fluorine-on-oxygen substitutional defect in InGaZnO4 (amorphous), O site, original bond lengths 1.89 Å (Ga), 1.95 Å (Zn), 2.12 Å (In)
functional: HSE06
remark: a learned potential made the glass; not checked against measurements; one site in one model
energy of the oxygen vacancy filling reaction with half a molecule of F2 (defect charge 0 unfilled and +1 filled, Fermi level at the conduction band minimum, negative if favoured): -4.87 eV
energy of the oxygen vacancy filling reaction with half a molecule of F2 (defect charge +2 unfilled and +1 filled, Fermi level at the conduction band minimum, negative if favoured): -4.93 eV